Simulation summary

According to PBEsol on r2SCAN geometries, dissolved Rh in HfC in Fm-3m (rich limits set by the pure elements or spontaneous vacancies, ignoring other compounds) (remark: the same calculation in r2SCAN missed its lab check; this route is in doubt) has an equilibrium activation energy of diffusion by Hf vacancies, from its most stable site (Hf-rich) of 11.20 eV and an equilibrium activation energy of diffusion by Hf vacancies, from its most stable site (C-rich) of 9.98 eV.